## an adlayer of atomic B on Ru(10-15), 1.35 nm² cell
rev-vdW-DF2 results
mean energy of formation per adsorbate from BH3(g) and H2(g) at 0.7 per nm²: -1.88 eV
mean energy of formation per adsorbate from BH3(g) and H2(g) at 3.0 per nm²: -1.70 eV

## (110) facet of CoSi2, Co/Si-terminated, with adsorbed CHC, 1.21 nm² surface supercell
r2SCAN+rVV10//rev-vdW-DF2 results
remark: not checked against measurements; lies above a mixture of thinner and denser layers in rev-vdW-DF2
mean energy of formation per adsorbate from CH4(g) and H2(g) at 7.4 per nm²: 3.76 eV
mean energy of formation per adsorbate from CH4(g) and H2(g) at 8.2 per nm²: 3.88 eV

## an adlayer of CN on Mo(111), 1.2 nm² cell
r2SCAN+rVV10//rev-vdW-DF2 results
average formation energy per adsorbate at a coverage of 0.8 nm⁻², relative to gas-phase CH4, NH3 and H2: 0.76 eV
average formation energy per adsorbate at a coverage of 3.3 nm⁻², relative to gas-phase CH4, NH3 and H2: 0.63 eV
average formation energy per adsorbate at a coverage of 5.8 nm⁻², relative to gas-phase CH4, NH3 and H2: 0.87 eV
average formation energy per adsorbate at a coverage of 7.5 nm⁻², relative to gas-phase CH4, NH3 and H2: 1.02 eV
average formation energy per adsorbate at a coverage of 9.2 nm⁻², relative to gas-phase CH4, NH3 and H2: 1.38 eV

## layer of atomic molybdenum adsorbed on the silicon-terminated (10-11) face of hexagonal MoSi2, 1.07 nm² surface supercell
rev-vdW-DF2 results
remark: not checked against measurements; lies above a mixture of thinner and denser layers in rev-vdW-DF2
E_form per adsorbate (mean, 16.9 nm⁻², μ_Mo = bulk Mo): 0.65 eV
E_form per adsorbate (mean, 17.8 nm⁻², μ_Mo = bulk Mo): 0.65 eV